Computed values

Measurements on unstrained ZnTe (F-43m) find a band gap of 2.2 eV (approximate).
Q: What does HSE06 give for ZnTe (+1.5% biaxial strain in (001), no Poisson relaxation)?
A: The theoretical smallest direct gap is 1.791 eV.